Computed values

formula	system	functional	remark	result
4H-SiC(000-1):H surface	reaction Al(CH3)3(g) + H* → Al(CH3)2* + CH4(g) (exchange with a surface group; the two bonds swap partners) at a surface C atom, periodic cell with a 0.98 nm² cross section	r²SCAN+rVV10	not checked against measurements	activation barrier (from the adsorbed state) 1.32 eV; transition-state energy (relative to the separated reactants) 0.85 eV; reverse barrier (from the adsorbed products) 1.72 eV; overall barrier (largest rise from any state to a later one, desorption included) 1.32 eV
clean (001) surface of C54-type TiSi2	reaction Hf(NMe2)4 → C8H23HfN4* + H* (by C-H scission; Hf(NMe2)4 = tetrakis(dimethylamido)hafnium) at a full inhibitor layer of butanethiol (bound by BuSH → C4H9S* + H*; 5.1 per nm²), lateral cell area: 1.57 nm²	r²SCAN+rVV10	an unconfirmed saddle; the slab has a lower form	Bader charge of the reacting Si atom at the transition state -0.60 e; Bader charge of the reacting Ti atom at the transition state 1.41 e; Bader charge of the reacting C atom at the transition state 0.52 e; Bader charge of the reacting H atom at the transition state -0.31 e
the reaction CHCCHCHC* → CCHCHC* + CH* on Si-terminated NbSi2(10-12)	-	harmonic transition-state theory on optB88-vdW//rev-vdW-DF2	the same calculation in rev-vdW-DF2 missed its lab check on barriers; the saddle has no imaginary mode on a rigid slab; the barrier may be too low, as DFT didn't follow the whole path	log10 of the forward rate constant in s⁻¹ (200 °C) -1.5; log10 of the forward rate constant in s⁻¹ (300 °C) 1.1; log10 of the forward rate constant in s⁻¹ (400 °C) 2.8; log10 of the backward rate constant in s⁻¹ (300 °C, per site at unit coverages) -2.4
baddeleyite-type hafnium oxide	point defect Sc_Hf, N↑ − N↓ equivalent to 2 μB at q = +1 and 1 μB at q = 0	HSE06 hybrid DFT	the same atoms are lower as another defect; from an extrapolated curve; such values missed their lab check	relaxation energy (charge +1, from the geometry of charge 0) 1.06 eV; Huang Rhys factor (charge +1, from the geometry of charge 0) 32